monoclinic HfO2(001) hydroxylated to 7.6 bridged OH groups/nm², surface O atom (bonded to H and 2 Hf, and to Al of the adsorbate; 0.1 Å above the adsorbate-free surface's top heavy atom) beside the adsorbed product of the step O-H* + AlMe2Cl → O-AlMeCl* + CH4, adsorbed at an areal density of 0.95/nm²
functional: r²SCAN ΔSCF on r²SCAN+rVV10 geometries
remark: its lab check passed, but had no case like this; the product may have lower forms
core-level O 1s binding energy (from the vacuum level of the adsorbate-free surface, calibrated to one measured line): 537.37 eV
core-level O 1s binding-energy shift (relative to the substrate's own line): 2.07 eV
initial-state part of the O 1s shift (relative to the substrate's own line): 0.87 eV
final-state (screening) part of the O 1s shift (relative to the substrate's own line): 1.20 eV

hydroxylated monoclinic ZrO2(-111), with 4.5 bridging OH per nm², surface O atom (bonded to H and Zr, and to Hf of the adsorbate; 0.3 Å above the adsorbate-free surface's top heavy atom) beside intact adsorbed Hf(NEtMe)4, coverage 0.75 per nm²
functional: r²SCAN ΔSCF on r²SCAN+rVV10 geometries
remark: its lab check passed, but had no case like this; at best metastable, as a reacted form is lower; a bond of the surface opens
core-level O 1s binding energy (from the vacuum level of the adsorbate-free surface, calibrated to one measured line): 536.18 eV
core-level O 1s binding-energy shift (relative to the substrate's own line): 1.52 eV
initial-state part of the O 1s shift (relative to the substrate's own line): 0.66 eV
final-state (screening) part of the O 1s shift (relative to the substrate's own line): 0.86 eV

Mo(110)/amorphous SiO2/Mo(110) with an excess of 1.8 O atoms nm⁻², O atom (bonded to 2 Si at 1.65 Å with an angle of 123°; 2.9 Å from the defect's centre; 3.3 Å into the amorphous SiO2 from the electrode's outer plane) at C on O's site (1.4 Å outside the electrode's outer plane) in a stack
functional: r²SCAN ΔSCF
remark: atoms' shifts narrowly missed their lab check; one small model of the interface; the stack has a lower, rebuilt form; the oxide's binding energies are probably too high
core-level O 1s binding energy (from the Fermi level, calibrated to one measured line): 531.63 eV

hydroxylated hexagonal La2O3(0001), with 10.0 OH per nm², surface O atom (bonded to 3 La, and to Zr of the adsorbate; 0.9 Å below the adsorbate-free surface's top heavy atom) beside the adsorbed product of the step O-H* + ZrCl4 → O-ZrCl3* + HCl, coverage 0.83 per nm²
functional: HSE06 ΔSCF on r²SCAN+rVV10 geometries
remark: its lab check passed, but had no case like this; one of several forms of this termination; the surface is metastable, as it has a lower form; the product may have lower forms; a little less sure, as it converged slowly
core-level O 1s binding energy (from the vacuum level of the adsorbate-free surface, calibrated to one measured line): 533.13 eV